Simulation summary

| Compound | Space group | Case | Functional | Remark | Principal ⁶⁹Ga hyperfine value (smallest in size) [MHz] | Principal ⁶⁹Ga hyperfine value (middle in size) [MHz] | Principal ⁶⁹Ga hyperfine value (largest in size) [MHz] |
|---|---|---|---|---|---|---|---|
| wurtzite GaN | P63mc | Mn on Ga's site next to a vacancy of Ga, charge -2, spin 3/2, about Cs symmetry, nucleus: Ga with 4 N at 1.94 to 1.96 Å, 3.21 Å from the atom with the most spin, mean of 2 alike | hybrid DFT (HSE06) | may be spin-contaminated; the isotropic part lacks core polarization | 6.52 | 6.72 | 8.46 |